With PW91, we obtain for the (11-20) surface of HgCd2S2Te (space group No. 156) (6.4 Å slab) an IP of 5.5 eV. With DFT (PBEsol), we obtain for a two-dimensional (2D) nanosheet of Sn5GeS3Se3 an enthalpy of formation of -0.3 eV per atom.